Simulation summary

With LAK on r2SCAN geometries, we obtain for a Zn atom (neighbours O at 1.91, 2.00 and 2.09 Å; nearest metal Zn at 2.61 Å; 2.27 Å from the defect) at an O vacancy holding one H (charge 0; as H on metal; the missing O was bonded to 1 Ga and 3 Zn; nearest metals Ga at 2.0 Å, Zn at 2.0 Å, Zn at 2.3 Å, Zn at 2.4 Å and Ga at 3.6 Å) in amorphous gallium zinc oxide with an atomic Ga:Zn ratio of 1:2 (remark: not checked against measurements; a learned potential made the glass; the isotropic part lacks core polarization; this form is never the stable one in HSE06) an isotropic part of the ⁶⁷Zn hyperfine interaction of 309 MHz, a smallest-magnitude principal component of the zinc-67 hyperfine interaction of 295 MHz, a ⁶⁷Zn hyperfine tensor eigenvalue of second-largest magnitude of 296 MHz and a largest-magnitude principal value of the ⁶⁷Zn hyperfine tensor of 335 MHz.
With r2SCAN, we obtain for a Zn atom (neighbours O at 1.96, 1.98, 2.01, 2.08 and 2.28 Å; nearest metal Ga at 2.86 Å; 4.99 Å from the defect) at an O vacancy holding one H (charge 0; as H on metal; the missing O was bonded to 1 In, 1 Ga and 1 Zn; nearest metals Ga at 2.1 Å, Zn at 2.2 Å, In at 2.2 Å, Zn at 3.3 Å and Zn at 3.5 Å) in a-InGaZnO (In:Ga:Zn = 1:3:6) (remark: not checked against measurements; a learned potential made the glass; it may ionize in a larger cell; the isotropic part lacks core polarization; this form is never the stable one in HSE06) an isotropic part of the ⁶⁷Zn hyperfine interaction of 32.3 MHz, a smallest-magnitude principal component of the zinc-67 hyperfine interaction of 31.6 MHz, a ⁶⁷Zn hyperfine tensor eigenvalue of second-largest magnitude of 31.9 MHz and a largest-magnitude principal value of the ⁶⁷Zn hyperfine tensor of 33.4 MHz.
With HSE06 on r2SCAN geometries, we obtain for a Zn atom (neighbours O at 1.96, 1.99 and 2.36 Å; nearest metal Zn at 2.86 Å; 1.81 Å from the defect) with the most spin in its sphere at an O vacancy (charge +1; the missing O was bonded to 2 Ga and 2 Zn; nearest metals Zn at 1.8 Å, Zn at 1.8 Å, Ga at 2.1 Å, Ga at 2.4 Å and Ga at 3.5 Å) in amorphous gallium zinc oxide with an atomic Ga:Zn ratio of 2:1 (remark: not checked against measurements; a learned potential made the glass; the isotropic part lacks core polarization; this form is never the stable one in HSE06) an isotropic part of the ⁶⁷Zn hyperfine interaction of 480 MHz, a smallest-magnitude principal component of the zinc-67 hyperfine interaction of 469 MHz, a ⁶⁷Zn hyperfine tensor eigenvalue of second-largest magnitude of 472 MHz and a largest-magnitude principal value of the ⁶⁷Zn hyperfine tensor of 499 MHz.
Calculations on a Zn atom (neighbours O at 1.94, 1.96 and 1.98 Å; nearest metal Zn at 2.64 Å; 1.86 Å from the defect) with the most spin in its sphere at an O vacancy with one H 2.1 Å away (charge 0; as H on metal; the missing O was bonded to 1 In, 1 Ga and 2 Zn; the metals nearest to the vacant site are Zn at 1.6 Å, Zn at 1.9 Å, In at 2.2 Å, Ga at 3.0 Å and Ga at 3.5 Å) in a-InGaZnO (In:Ga:Zn = 1:1:2) with r2SCAN (remark: not checked against measurements; a learned potential made the glass; it may ionize in a larger cell; the isotropic part lacks core polarization; this form is never the stable one in HSE06) yield an isotropic part of the ⁶⁷Zn hyperfine interaction of 249 MHz, a smallest-magnitude principal component of the zinc-67 hyperfine interaction of 238 MHz, a ⁶⁷Zn hyperfine tensor eigenvalue of second-largest magnitude of 240 MHz and a largest-magnitude principal value of the ⁶⁷Zn hyperfine tensor of 269 MHz.
With LAK on r2SCAN geometries, we obtain for a Zn atom (neighbours O at 1.95, 1.97 and 1.97 Å; nearest metal Zn at 2.72 Å; 2.11 Å from the defect) at an O vacancy (charge +1; the missing O was bonded to 4 Zn; nearest metals Zn at 1.8 Å, Zn at 2.1 Å, Zn at 3.1 Å, Zn at 3.2 Å and In at 3.4 Å) in amorphous In-Ga-Zn oxide (In:Ga:Zn = 1:1:4) (remark: not checked against measurements; a learned potential made the glass; it may ionize in a larger cell; the isotropic part lacks core polarization; this form is never the stable one in HSE06) an isotropic part of the ⁶⁷Zn hyperfine interaction of 246 MHz, a smallest-magnitude principal component of the zinc-67 hyperfine interaction of 236 MHz, a ⁶⁷Zn hyperfine tensor eigenvalue of second-largest magnitude of 237 MHz and a largest-magnitude principal value of the ⁶⁷Zn hyperfine tensor of 266 MHz.
Calculations on a Zn atom (neighbours O at 1.88 and 1.94 Å; H at 1.66 Å; nearest metal Zn at 2.87 Å; 1.66 Å from the defect) at an O vacancy with one H 3.0 Å away (charge 0; as H on metal; the missing O was bonded to 2 In and 2 Zn; the metals nearest to the vacant site are In at 1.8 Å, Zn at 2.1 Å, Zn at 2.1 Å, Zn at 2.5 Å and Zn at 3.4 Å) in a-InGaZnO (In:Ga:Zn = 2:1:3) with HSE06 on r2SCAN geometries (remark: not checked against measurements; a learned potential made the glass; the structure isn't a minimum in HSE06; the isotropic part lacks core polarization; this form is never the stable one in HSE06) yield an isotropic part of the ⁶⁷Zn hyperfine interaction of 56.0 MHz, a smallest-magnitude principal component of the zinc-67 hyperfine interaction of 49.5 MHz, a ⁶⁷Zn hyperfine tensor eigenvalue of second-largest magnitude of 52.0 MHz and a largest-magnitude principal value of the ⁶⁷Zn hyperfine tensor of 66.6 MHz.
Calculations on a Zn atom (neighbours O at 1.90, 1.95 and 2.09 Å; nearest metal Zn at 2.82 Å; 1.38 Å from the defect) at an O vacancy with one H 3.6 Å away (charge 0; as H on metal; the missing O was bonded to 1 Ga and 3 Zn; the metals nearest to the vacant site are Zn at 1.4 Å, Ga at 1.8 Å, Ga at 3.2 Å, Zn at 3.4 Å and Ga at 3.6 Å) in amorphous In-Ga-Zn oxide (In:Ga:Zn = 1:3:2) with r2SCAN (remark: not checked against measurements; a learned potential made the glass; the isotropic part lacks core polarization; this form is never the stable one in HSE06) yield an isotropic part of the ⁶⁷Zn hyperfine interaction of 152 MHz, a smallest-magnitude principal component of the zinc-67 hyperfine interaction of 144 MHz, a ⁶⁷Zn hyperfine tensor eigenvalue of second-largest magnitude of 146 MHz and a largest-magnitude principal value of the ⁶⁷Zn hyperfine tensor of 166 MHz.
Calculations on a Zn atom (neighbours O at 1.95, 2.01, 2.03 and 2.15 Å; nearest metal Zn at 2.73 Å; 5.11 Å from the defect) at an O vacancy holding one H (charge 0; as H on metal; the missing O was bonded to 2 Ga and 1 Zn; nearest metals Ga at 1.7 Å, Zn at 2.0 Å, Ga at 2.9 Å, Zn at 3.0 Å and Zn at 3.3 Å) in amorphous gallium zinc oxide with an atomic Ga:Zn ratio of 1:5 with HSE06 on r2SCAN geometries (remark: not checked against measurements; a learned potential made the glass; it may ionize in a larger cell; the isotropic part lacks core polarization; this form is never the stable one in HSE06) yield an isotropic part of the ⁶⁷Zn hyperfine interaction of 14.7 MHz, a smallest-magnitude principal component of the zinc-67 hyperfine interaction of 14.4 MHz, a ⁶⁷Zn hyperfine tensor eigenvalue of second-largest magnitude of 14.4 MHz and a largest-magnitude principal value of the ⁶⁷Zn hyperfine tensor of 15.3 MHz.
With HSE06 on r2SCAN geometries, we obtain for a Zn atom (neighbours O at 1.94, 2.03 and 2.03 Å; H at 1.68 Å; nearest metal In at 2.94 Å; 1.68 Å from the defect) at an O vacancy holding one H (charge 0; as H on metal; the missing O was bonded to 2 In and 1 Zn; nearest metals Zn at 1.9 Å, In at 2.1 Å, In at 2.9 Å, In at 3.2 Å and In at 3.4 Å) in amorphous In-Zn oxide (In:Zn = 1:1) (remark: not checked against measurements; a learned potential made the glass; it may ionize in a larger cell; the isotropic part lacks core polarization; this form is never the stable one in HSE06) an isotropic part of the ⁶⁷Zn hyperfine interaction of 17.7 MHz, a smallest-magnitude principal component of the zinc-67 hyperfine interaction of 16.4 MHz, a ⁶⁷Zn hyperfine tensor eigenvalue of second-largest magnitude of 16.6 MHz and a largest-magnitude principal value of the ⁶⁷Zn hyperfine tensor of 20.1 MHz.
With LAK on r2SCAN geometries, we obtain for a Zn atom (neighbours O at 1.96, 2.06, 2.12 and 2.22 Å; H at 1.73 Å; nearest metal In at 2.87 Å; 1.73 Å from the defect) at an O vacancy with one H 2.3 Å away (charge 0; as H on metal; the missing O was bonded to 2 In and 1 Ga; the metals nearest to the vacant site are Ga at 1.6 Å, In at 1.9 Å, In at 3.3 Å, In at 3.4 Å and Ga at 3.6 Å) in a-InGaZnO (In:Ga:Zn = 2:3:1) (remark: not checked against measurements; a learned potential made the glass; the isotropic part lacks core polarization; this form is never the stable one in HSE06) an isotropic part of the ⁶⁷Zn hyperfine interaction of 8.5 MHz, a smallest-magnitude principal component of the zinc-67 hyperfine interaction of 7.6 MHz, a ⁶⁷Zn hyperfine tensor eigenvalue of second-largest magnitude of 8.0 MHz and a largest-magnitude principal value of the ⁶⁷Zn hyperfine tensor of 9.8 MHz.